Rb6Si2O7 in P21/c / DFT (r2SCAN) / density 3.95 g/cm³ / energy above competing phases -30 meV/atom / cohesive energy 4.55 eV/atom
GaAsS3 in Cmc21 / rev-vdW-DF2 / density 3.68 g/cm³
YScO3 in Pnma / DFT (r2SCAN) / density 4.93 g/cm³ / energy above competing phases 15 meV/atom / cohesive energy 7.19 eV/atom; vs experiment: density 4.931 g/cm³ (perovskite, from unit-cell volume)
Ta2MoOs in F-43m / DFT (r2SCAN) / density 16.62 g/cm³ / energy above competing phases 311 meV/atom / cohesive energy 7.56 eV/atom / states at Fermi level 0.82 per eV per atom
PdSe2I6 in P-1 / optB86b-vdW / density 5.35 g/cm³ / energy above competing phases 44 meV/atom
NiSc2IrO6 in P21/c / r2SCAN+U / density 6.98 g/cm³ / energy above competing phases 102 meV/atom / states at Fermi level 0.07 per eV per atom
Na2O2 in Immm / DFT (r2SCAN) / density 2.51 g/cm³ / energy above competing phases 10 meV/atom / cohesive energy 3.15 eV/atom; vs experiment: Na2O2 (hexagonal, P-62m): density 2.6 g/cm³
Ag4(SO4)Te in P213 / DFT (r2SCAN) / density 6.51 g/cm³ / energy above competing phases -13 meV/atom / cohesive energy 3.56 eV/atom
Dy7AlS5 in Cmcm / DFT (r2SCAN) / density 7.49 g/cm³ / energy above competing phases 1 meV/atom / states at Fermi level 0.52 per eV per atom
K2Fe5Se5 in I4/m / DFT (r2SCAN) / density 4.58 g/cm³ / energy above competing phases 45 meV/atom / cohesive energy 3.80 eV/atom
Ba2Ru3O10 in C2/m / DFT (r2SCAN) / density 5.71 g/cm³ / energy above competing phases 60 meV/atom / cohesive energy 5.09 eV/atom
Co2P in P-6 / DFT (r2SCAN) / density 7.77 g/cm³ / energy above competing phases 59 meV/atom / cohesive energy 4.68 eV/atom / states at Fermi level 0.16 per eV per atom; vs experiment: Co2P (Pnma): density 7.55 g/cm³ (X-ray)
CeFe4Sb12 in Im-3 / DFT (r2SCAN) / density 7.95 g/cm³ / energy above competing phases 47 meV/atom / cohesive energy 3.25 eV/atom / states at Fermi level 0.22 per eV per atom
Na2CeO3 in C2/c / DFT (r2SCAN) / density 4.55 g/cm³ / energy above competing phases -75 meV/atom / cohesive energy 5.11 eV/atom
perovskite CrPuO3 / r2SCAN+U / density 9.97 g/cm³ / energy above competing phases -11 meV/atom; vs experiment: density 9.727 g/cm³ (perovskite, from unit-cell volume)
Zn2TeSe in P-4m2 / DFT (r2SCAN) / density 5.48 g/cm³ / energy above competing phases 25 meV/atom / cohesive energy 2.62 eV/atom
In3AlAs4 in P-43m / r2SCAN+rVV10 / density 4.86 g/cm³ / energy above competing phases 263 meV/atom / cohesive energy 3.15 eV/atom / states at Fermi level 0.00 per eV per atom
IrSbTe in P213 / r2SCAN+D4 / density 11.06 g/cm³ / energy above competing phases -99 meV/atom; vs experiment: density 11.2 g/cm³ (pyrite type, 298 K, ordered, X-ray density)
MgAl2SiN4 in Pmn21 / DFT (r2SCAN) / density 3.21 g/cm³ / energy above competing phases 4 meV/atom / cohesive energy 5.59 eV/atom
Sr2Ca2P2O in I4/mmm / DFT (r2SCAN) / density 3.37 g/cm³ / energy above competing phases -78 meV/atom / cohesive energy 4.41 eV/atom
rock-salt BaO in Fm-3m / DFT (r2SCAN) / density 5.98 g/cm³ / cohesive energy 5.20 eV/atom; vs experiment: density 5.992 g/cm³, cohesive energy 233.3 kcal/mol (experimental atomization energy per formula unit)
CaB2C4 in Amm2 / DFT (r2SCAN) / density 2.30 g/cm³ / energy above competing phases -13 meV/atom / cohesive energy 6.74 eV/atom
rhombohedral Bi2Te3 in R-3m, non-spin-polarized / r2SCAN+rVV10 / density 7.56 g/cm³ / cohesive energy 2.77 eV/atom; vs experiment: Bi2Te3 (R-3m): cohesive energy 2.34 eV per atom (heats of formation); Bi2Te3 (tetradymite structure, R-3m): density 7.86 g/cm³ (from X-ray cell)
Sc6OsO12 in R-3 / DFT (r2SCAN) / density 5.04 g/cm³ / energy above competing phases 0 meV/atom / cohesive energy 6.76 eV/atom
Ba4GdCu3O9 in Pm-3n / DFT (r2SCAN) / density 6.50 g/cm³ / energy above competing phases -5 meV/atom / cohesive energy 5.15 eV/atom / states at Fermi level 0.10 per eV per atom
Li6ZnCl8 in Fm-3m / DFT (r2SCAN) / density 2.42 g/cm³ / energy above competing phases 6 meV/atom / cohesive energy 3.35 eV/atom
Co2Pd3 in R-3m / DFT (r2SCAN) / density 10.76 g/cm³ / energy above competing phases 74 meV/atom / cohesive energy 4.30 eV/atom / states at Fermi level 0.97 per eV per atom
cupromolybdite (Cu3Mo2O9) / DFT (r2SCAN) / density 4.51 g/cm³ / energy above competing phases 10 meV/atom / cohesive energy 4.98 eV/atom
cubic CaZrF6 in Fm-3m / DFT (r2SCAN) / density 2.62 g/cm³ / energy above competing phases 37 meV/atom / cohesive energy 5.72 eV/atom
AlSiS in R-3m / r2SCAN+rVV10 / density 2.25 g/cm³ / energy above competing phases 24 meV/atom / cohesive energy 4.56 eV/atom
B2 HfCo / DFT (r2SCAN) / density 12.39 g/cm³ / energy above competing phases -169 meV/atom / cohesive energy 5.96 eV/atom / states at Fermi level 0.38 per eV per atom
MnSeO4 in Cmcm / r2SCAN+U / density 4.14 g/cm³ / energy above competing phases 60 meV/atom; vs experiment: density 4.311 g/cm³ (α, NiSO4 type, X-ray density)